DFT results

formula	symmetry	system	method	result
Na2Li2OS	R3m	-	GGA-PBEsol	mean atomic volume 15.3 Å³/atom
tetragonal TiNb3Co8	P-4m2	-1% isotropic strain within the (001) plane	MACE-MPA-0 (machine-learned potential)	strain energy Es 2.078 meV/atom; avg. in-plane stress (+ = tension) -2.657 GPa